[r²SCAN] ZrIrCu2 (I4/mmm, #139) (remark: metallic, and in good metals electrons carry most of the heat): Pugh ratio (K/G) = 3.05, speed of longitudinal sound waves = 4.78 km s⁻¹, shear-wave speed c_s = 2.28 km s⁻¹, average elastic wave velocity v_m = 2.57 km s⁻¹, Debye temperature = 313 K, κ_min = 0.87 W/mK
[r²SCAN] Zr2AlSi3 (Amm2) (remark: metallic, and in good metals electrons carry most of the heat): Pugh ratio (K/G) = 1.33, speed of longitudinal sound waves = 7.28 km s⁻¹, shear-wave speed c_s = 4.46 km s⁻¹, average elastic wave velocity v_m = 4.93 km s⁻¹, Debye temperature = 569 K, κ_min = 1.4 W/mK
[r²SCAN+U] MgNi2O4 (Cm): magnetic moment per atom = 0.10 Bohr magnetons per atom
[r²SCAN + spin-orbit coupling] FeCo (Amm2, #38): magnetocrystalline anisotropy constant = 0.056 MJ/m³, MCA energy = 0.0040 meV per magnetic atom, μ₀H_a = 0.059 T, hardness parameter κ = 0.11, upper bound on (BH)_max = 110 kJ/m³, spin magnetization = 2.40 T [measured: Fe0.5Co0.5 (alloy): magnetic anisotropy constant = -0.0068 MJ/m³ (293 K, K1; composition in %); FeCo (phase not stated): saturation magnetisation = 2.45 T (Permendur, nominal 50% Co)]